Simulation summary

amorphous In-Zn oxide (In:Zn = 2:1), O atom (neighbours In at 2.14 Å (which has 5 O), In at 2.19 Å (5 O), In at 2.31 Å (4 O), In at 2.54 Å (6 O); 2.1 Å from the defect) at an O vacancy (charge 0; the missing O was bonded to 3 In; nearest metals In at 1.9 Å, In at 2.0 Å, In at 2.5 Å, Zn at 3.0 Å and Zn at 3.1 Å), 1 eV broadening, energy scale calibrated to ZnO's measured peak
functional: r2SCAN with half a core hole
remark: such values missed their lab check; a learned potential made the glass
onset of the O K-edge absorption (where the cross-section reaches 0.25 Mb): 530.59 eV
centroid of the O K-edge absorption (over 528 to 548 eV): 537.75 eV
peak energy of the O K-edge absorption (1st of 3 peaks): 533.4 eV
peak energy of the O K-edge absorption (2nd of 3 peaks): 537.3 eV
peak energy of the O K-edge absorption (3rd of 3 peaks): 543.5 eV